GGA-PBEsol predicts that ZrHfC2 [P4/mmm] has a formation energy of -1.0 eV atom⁻¹.
GGA-PBEsol predicts that TiSiC2 [P-4m2] has a θD from the mean sound velocity of 590.5 K.